Calculations on the (110) GaGe<sub>2</sub>Bi surface (I-42d) (film thickness 4.2 Å) with TM yield a density of states within about 0.2 eV of the Fermi energy of 0.296 states/eV per atom.

Calculations on Rb<sub>6</sub>Zn<sub>3</sub>PTe<sub>5</sub> (P1) (mid pair) with DFT-PBEsol yield a net magnetic moment of the simulation cell (spin only) of 2 μB, a largest atomic spin magnetic moment of 0.399 μB and an energy change ΔE on forming the pair from isolated defects of -0.051 eV.

With hybrid DFT (HSE06), we obtain for the (010) ZrTi<sub>2</sub>SiO<sub>8</sub> surface (Cmmm) (film thickness 9.7 Å) a calculated min. direct gap of 2.777 eV.

With hybrid DFT (HSE06), we obtain for a neutral S vacancy in Sc8CN3S3 (R-3m) (30-atom cell, from the pure elements) (remark: doubtful: it includes the strain energy of another functional's geometry) a formation enthalpy of 4.23 eV.

Calculations on the (110) Ta<sub>2</sub>CN surface (Cmc2<sub>1</sub>) (film thickness 12.4 Å) with DFT (r2SCAN) yield an average nearest-neighbor distance ⟨d<sub>NN</sub>⟩ of 2.166 angstrom, a distance between the top and bottom atomic planes of the slab of 11.28 angstrom and a closest atom–atom distance of 2.042 angstrom.

Calculations on an iridium atom occupying a rhodium lattice site (Ir<sub>Rh</sub>) in MgRh<sub>2</sub> (Fd-3m) (on 1 of 16 sublattice sites) with WC yield a density of states within about 0.4 eV of the Fermi energy of 1.046 states/eV per atom.

With hybrid DFT (HSE06), we obtain for the (110) PtPd<sub>4</sub> surface (I4/m) (film thickness 4.3 Å) a calculated E<sub>g</sub> of 0.00 eV.

Calculations on W<sub>2</sub>S<sub>2</sub>TeSe (Imm2) with PET-MAD-S 1.6+D3(BJ) (machine-learned potential) yield a bulk modulus B of 53 GPa.

Calculations on a germanium atom occupying an arsenic lattice site (Ge<sub>As</sub>) in InAsS<sub>4</sub> (I-4) (on 1 of 5 sublattice sites) with DFT (r2SCAN) yield a substitutional energy of 0.19 eV.

Calculations on a tantalum atom occupying a titanium lattice site (Ta<sub>Ti</sub>) (site 1 of 2) in Ti<sub>4</sub>AlSiC<sub>2</sub> (P-6m2) (on 1 of 16 sublattice sites) with DFT (r2SCAN) yield a density of states within about 0.4 eV of the Fermi energy of 0.376 states/eV per atom.

Calculations on the (11-20) SrMgPd<sub>4</sub>Sn<sub>2</sub> surface (R-3m) (film thickness 9.0 Å) with DFT-PBEsol yield a work function Φ of 4.01 eV.

With HSE12s, we obtain for the (001) RbHgBr<sub>3</sub> surface (C2/m) (film thickness 10.2 Å) an ionization potential of 7.29 eV.